Computed values

Ge1 La8 Zn2 [C2/m] by r²SCAN -> elastic constant (C11) 57.5 GPa, elastic constant (C12) 15.5 GPa, elastic constant (C13) 30.6 GPa, elastic constant (C22) 52.7 GPa, elastic constant (C23) 32.7 GPa, elastic constant (C33) 49.9 GPa
Ni1 Pt1 [Pmmn] by r²SCAN -> elastic constant (C44) 81.4 GPa, elastic constant (C55) 50.8 GPa, elastic constant (C66) 108 GPa
CH7ClCuN2O6 [Pnma] by r2SCAN+rVV10 -> elastic constant (C11) 29.6 GPa, elastic constant (C12) 12.8 GPa, elastic constant (C13) 17.2 GPa, elastic constant (C22) 40.5 GPa, elastic constant (C23) 11.1 GPa, elastic constant (C33) 48.3 GPa
Os4 Si12 Y3 [Cmce] by r²SCAN -> elastic constant (C44) 105 GPa, elastic constant (C55) 100 GPa, elastic constant (C66) 95.2 GPa
Na5 O5 Ta1 [C2/c] by r²SCAN -> elastic constant (C11) 130 GPa, elastic constant (C12) 44.4 GPa, elastic constant (C13) 26.1 GPa, elastic constant (C22) 78.3 GPa, elastic constant (C23) 53.5 GPa, elastic constant (C33) 103 GPa
Au2 Bi1 Er5 [I4/mcm] by r²SCAN -> elastic constant (C11) 103 GPa, elastic constant (C12) 54.1 GPa, elastic constant (C13) 54.9 GPa, elastic constant (C33) 93.9 GPa, elastic constant (C44) 42.8 GPa, elastic constant (C66) 17.0 GPa
Ir1 La2 Ni3 [R-3m] by r²SCAN -> elastic constant (C11) 173 GPa, elastic constant (C12) 111 GPa, elastic constant (C13) 102 GPa, elastic constant (C33) 182 GPa, elastic constant (C44) 38.6 GPa, elastic constant (C14) 6.6 GPa
Ca3 O12 V5 [C2/c] by r2SCAN+U -> elastic constant (C11) 234 GPa, elastic constant (C12) 81.5 GPa, elastic constant (C13) 82.3 GPa, elastic constant (C22) 212 GPa, elastic constant (C23) 106 GPa, elastic constant (C33) 221 GPa
Fe1 Mn1 O6 Si2 [C2/c] by r2SCAN+U -> elastic constant (C44) 64.6 GPa, elastic constant (C55) 34.3 GPa, elastic constant (C66) 54.7 GPa, elastic constant (C15) 27.0 GPa, elastic constant (C25) 24.2 GPa, elastic constant (C35) 39.1 GPa
BaGaTaO5 [C2/c] by r²SCAN (remark: elastically unstable) -> elastic constant (C44) -3.8 GPa, elastic constant (C55) 91.9 GPa, elastic constant (C66) 54.1 GPa, elastic constant (C15) 65.9 GPa, elastic constant (C25) 14.6 GPa, elastic constant (C35) -21.6 GPa
Ca1 Pd5 Sn1 [P4/mmm] by r²SCAN -> elastic constant (C11) 143 GPa, elastic constant (C12) 99.6 GPa, elastic constant (C13) 106 GPa, elastic constant (C33) 150 GPa, elastic constant (C44) 52.3 GPa, elastic constant (C66) 50.1 GPa
Ir2 Y1 Zn4 [P42/mnm] by r²SCAN -> elastic constant (C11) 130 GPa, elastic constant (C12) 116 GPa, elastic constant (C13) 125 GPa, elastic constant (C33) 187 GPa, elastic constant (C44) 26.6 GPa, elastic constant (C66) 39.7 GPa